First-principles data

tetragonal ordered Ba₀.₅Sr₀.₅HfO₃ in P4/mmm, No. 123, (110) biaxial strain, ε = -0.8% / RPBE (remark: doubtful) / directionally averaged hole effective mass (harmonic mean) 1.344 m₀
HfTiO4 in P21/m, at 6 GPa / DFT (PBE) (remark: doubtful) / directionally averaged hole effective mass (harmonic mean) 1.547 m₀
YSc2Al2N5 in R3m / DFT (PBEsol) (remark: doubtful: the gap is so narrow that the bands may be inverted) / directionally averaged hole effective mass (harmonic mean) 0.428 m₀
orthorhombic K₂LiVS₄ in Fddd, No. 70, (001) biaxial strain, ε = +1% / DFT-LDA / directionally averaged hole effective mass (harmonic mean) 1.792 m₀ / strain energy per atom 0.655 meV/atom / ⟨σ∥⟩ (tension positive) 0.441 GPa